| crystal | symmetry | system | method | remark | result |
|---|---|---|---|---|---|
| 4H-carborundum | - | H–C complex (H_i–C_i), 4H polytype, charge -1, C1 symmetry, local vibrational mode: the 6th highest of 7 found about its light atoms, mostly of atoms other than the defect's H and C, in a phonon gap | r2SCAN | further local modes may be missing | kinetic energy distribution (KED) fraction for one carbon atom in the vicinity of the defect 0.37; mode KE fraction on one Si (1.84 Å from defect C) 0.14; mode kinetic energy fraction on the defect C 0.07; squared amplitude of the mode's normalized mass-weighted eigenvector on one C atom 1.46 Å from the defect's C 0.06; mode KE fraction on one Si (1.73 Å from defect C) 0.04; kinetic energy distribution (KED) fraction for one silicon atom in the vicinity of the defect 0.02 |
| alpha-quartz silicon(IV) oxide | - | vacancy–B complex (V_O–B_Si), charge 0, C1 symmetry, local vibrational mode: the 3rd highest of 4, in a phonon gap | r2SCAN | - | mode kinetic energy fraction on O at 1.37 Å from the defect B atom (higher value of 2 such neighbors) 0.26; modal KE fraction (nearby Si, higher value of 2) 0.23; mode kinetic energy fraction on the defect B 0.17; fraction of the mode's kinetic energy on one O atom 1.36 Å from the defect B atom 0.10; fractional contribution of a nearby silicon atom to the kinetic energy of the mode (lesser of 2 such contributions) 0.10; fraction of the mode's kinetic energy on an O atom 1.37 Å from the defect's B (smaller fraction of 2 such atoms) 0.06 |
| monoclinic HfO2 | P21/c | P on Hf's site, charge +1, C1 symmetry, local vibrational mode: the highest of 4 | r2SCAN | - | mode kinetic energy fraction on the defect P 0.38; mode kinetic energy fraction on O at 1.56 Å from the defect P atom (higher value of 2 such neighbors) 0.32; fraction of the mode's kinetic energy on one O atom 1.53 Å from the defect P atom 0.18; fraction of the mode's kinetic energy on one O atom 1.59 Å from the defect P atom 0.07; fraction of the mode's kinetic energy on an O atom 1.56 Å from the defect's P (smaller fraction of 2 such atoms) 0.02 |
| elemental silicon (Si) | - | substitutional O dopant, charge 0, C2v symmetry, local vibrational mode: the highest of 2, an asymmetric Si-O-Si stretch | r2SCAN | - | mode kinetic energy fraction on the defect O 0.78; fraction of the mode's kinetic energy on a Si atom 1.69 Å from the defect's O atom (larger fraction of 2 such atoms) 0.11; lower of the kinetic energy distribution (KED) fractions for the 2 silicon atoms 1.69 Å from the defect's oxygen 0.11; tilt of the defect O atom's oscillation direction away from ⟨110⟩ 0 deg |